Calculated properties

Task: estimate the r²SCAN result for Zn6P3IBr2 (space group P31m, trigonal).
Answer: energy relative to the composition-weighted average of Zn2PI and Zn2PBr in their P3m1 forms -2.968 meV atom⁻¹